{"compound": "Lu₃O", "space_group": "R3̄c", "method": "MACE-MPA-0 (machine-learned potential)", "enthalpy of formation [eV per atom]": -1.44}
{"compound": "Sr₂CdPd₄Sb₃", "space_group": "P4̄m2", "method": "AM05", "remark": "doubtful: it includes the strain energy of another functional's geometry", "enthalpy of formation [eV per atom]": -0.75}
{"compound": "RbAlS₂", "space_group": "P4₂/m", "method": "r²SCAN", "enthalpy of formation [eV per atom]": -1.49}
{"compound": "C₈H₇BrO₂Ru", "space_group": "P1̄", "method": "r2SCAN+D3(BJ)", "enthalpy of formation [eV per atom]": -0.30}
{"compound": "TiFeGa", "space_group": "I4mm", "method": "LDA", "remark": "doubtful: it includes the strain energy of another functional's geometry", "enthalpy of formation [eV per atom]": -0.37}
{"compound": "Ca₂Au₄GaGe₃", "space_group": "P4̄m2", "method": "MS-B86bl", "remark": "doubtful: it includes the strain energy of another functional's geometry", "enthalpy of formation [eV per atom]": -0.57}
{"compound": "LiBSe₂", "space_group": "I4̄2d", "method": "SevenNet-l3i5 (machine-learned potential)", "enthalpy of formation [eV per atom]": -0.57}
{"compound": "RbCaVI₂Cl₄", "space_group": "C2", "system": "ferromagnetically ordered", "method": "PBEsol", "enthalpy of formation [eV per atom]": -1.64}